Simulation summary

Compound & Case & Functional & Remark & Log10 of the rate constant of crossing the barrier in s⁻¹ (400 °C) & Log10 of the rate constant of crossing the barrier in s⁻¹ (600 °C) & Log10 of the rate constant of crossing the barrier in s⁻¹ (800 °C) & Log10 of the rate constant of crossing the barrier in s⁻¹ (1000 °C) \\
\hline
otherwise bare Si(001)-(2×1) & reaction H* + H* → H2(g) (recombinative desorption) at the two atoms of one dimer (Si-H and Si-H), lateral cell area of 2.36 nm² & transition-state theory on RPBE//r²SCAN+rVV10 & r2SCAN+rVV10 missed its lab check on barriers & -3.4 & 0.5 & 2.9 & 4.6 \\